ThSi2-type BaGe2 was studied in DFT-PBEsol, where its average DOS within approximately ±0.2 eV of the Fermi level equals 0.366 states/eV per atom, its direction-averaged resistivity scaling figure of merit (ρ0λ) equals 31.34 10⁻¹⁶ Ω m², its ab-plane ρ × λ equals 27.93 10⁻¹⁶ Ω m² and its ρ0λ along c equals 41.48 10⁻¹⁶ Ω m².
Within hybrid DFT (HSE06), RbNaSe in P4/nmm is found to have a calculated minimum vertical band gap of 2.945 eV.
Within vdW-DF3-opt1, Mo2N in No. 166 (at 8 GPa) is found to have an average DOS within approximately ±0.2 eV of the Fermi level of 0.557 states/eV per atom and an average Fermi velocity of 4.195 10⁵ m/s.
Within AM05, Na2SnZrSeS3 in No. 6 is found to have an energy relative to the composition-weighted average of Na2SnZrSe4 and Na2SnZrS4 in their P2/m forms of 5.541 meV atom⁻¹.
Within hybrid DFT (HSE06), ordered Sc0.5Ga0.5N in No. 166 (+1.6% uniaxial strain along [11-20]) is found to have a calculated minimum vertical band gap of 4.061 eV.
Within GFN1-xTB (tight binding), ordered Sn0.125Si0.875 in No. 115 (+1% biaxial strain in the (001) plane) is found to have a volume of 23.3 Å^3/atom.
Within DFT (r2SCAN), MgNbGa2 in No. 123 is found to have a bulk resistivity at room temperature of 24.1 μΩ cm.
Within DFT-PBEsol, Pt4GaSi in No. 123 (remark: without LO-TO splitting) is found to have a highest Γ-point phonon frequency of 378 cm^-1.